DFT results

Formula; Case; Functional; Remark; Site-to-site standard deviation of the formation energy in charge state +1 [eV]
V_O+H complex in a-InYO with In:Y = 5:1; Fermi energy set to the CBM, with respect to ½O2 and ½H2; HISS; "a learned potential made the glass; not checked against measurements"; 0.31